Simulation summary

Formula, Symmetry, Functional, Result
rhombohedral InScBi2O6, R3, r²SCAN, elastic constant (C15) 3.3 GPa
NH4NaSO4·2H2O, P212121, r²SCAN+rVV10 and r²SCAN, elastic constant (C44) 9.5 GPa; elastic constant (C55) 7.1 GPa; elastic constant (C66) 9.5 GPa
monoclinic HfCrAgS4, Cm, r²SCAN and PBEsol+U, elastic constant (C46) -13.9 GPa
orthorhombic Al4SrBaO8, Imm2, r²SCAN, elastic constant (C44) 56.3 GPa; elastic constant (C55) 50.2 GPa; elastic constant (C66) 49.6 GPa
Ca3Cr2O8, C2, r²SCAN+U and HSE06, elastic constant (C46) -0.5 GPa
AlVSbO6, P42nm, r²SCAN+U and HSE06, elastic constant (C11) 326 GPa; elastic constant (C12) 191 GPa; elastic constant (C13) 158 GPa; elastic constant (C33) 488 GPa; elastic constant (C44) 147 GPa; elastic constant (C66) 236 GPa
rhombohedral In2Zn3O6, R3m, r²SCAN, elastic constant (C11) 234 GPa; elastic constant (C12) 154 GPa; elastic constant (C13) 95.6 GPa; elastic constant (C33) 216 GPa; elastic constant (C44) 47.3 GPa; elastic constant (C14) -5.9 GPa
rhombohedral NbLi7O6, R3, r²SCAN, elastic constant (C11) 170 GPa; elastic constant (C12) 63.0 GPa; elastic constant (C13) 65.7 GPa; elastic constant (C33) 190 GPa; elastic constant (C44) 79.8 GPa; elastic constant (C14) 9.5 GPa
chalcopyrite AlAgS2, I-42d, r²SCAN, elastic constant (C11) 92.2 GPa; elastic constant (C12) 61.3 GPa; elastic constant (C13) 61.5 GPa; elastic constant (C33) 82.8 GPa; elastic constant (C44) 24.3 GPa; elastic constant (C66) 32.1 GPa
monoclinic In2Ag2SeS3, C2, r²SCAN+rVV10 and r²SCAN, elastic constant (C11) 77.9 GPa; elastic constant (C12) 53.4 GPa; elastic constant (C13) 47.2 GPa; elastic constant (C22) 67.1 GPa; elastic constant (C23) 53.9 GPa; elastic constant (C33) 76.8 GPa
tetragonal FeLaSrO4, I4mm, r²SCAN+U and HSE06, elastic constant (C11) 250 GPa; elastic constant (C12) 78.9 GPa; elastic constant (C13) 113 GPa; elastic constant (C33) 257 GPa; elastic constant (C44) 81.6 GPa; elastic constant (C66) 74.7 GPa
Sr2TaN3, Cmc21, r²SCAN, elastic constant (C44) 54.9 GPa; elastic constant (C55) 47.2 GPa; elastic constant (C66) 19.2 GPa
orthorhombic Cu2Er2O5, Pna2_1, r²SCAN and HSE06, elastic constant (C44) 52.7 GPa; elastic constant (C55) 76.0 GPa; elastic constant (C66) 35.4 GPa
BaGa4Se7, Pc, r²SCAN+rVV10 and r²SCAN, elastic constant (C44) 7.9 GPa; elastic constant (C55) 21.5 GPa; elastic constant (C66) 18.7 GPa; elastic constant (C15) 0.1 GPa; elastic constant (C25) 0.5 GPa; elastic constant (C35) -0.1 GPa
monoclinic Ru2SbAs3, Pm, r²SCAN, elastic constant (C44) 69.4 GPa; elastic constant (C55) 138 GPa; elastic constant (C66) 127 GPa; elastic constant (C15) -3.7 GPa; elastic constant (C25) -1.9 GPa; elastic constant (C35) -8.4 GPa
stannite-type InZn2CuSe4, -, r²SCAN, elastic constant (C11) 84.9 GPa; elastic constant (C12) 52.7 GPa; elastic constant (C13) 52.9 GPa; elastic constant (C33) 85.5 GPa; elastic constant (C44) 37.5 GPa; elastic constant (C66) 36.6 GPa